Computed values

According to r²SCAN, tetragonal Ta2TiNb12 (I4/m, no. 87) (uniaxial strain ε = -2.25% along [001]) has a strain averaged over the two transverse directions of 0.853 %.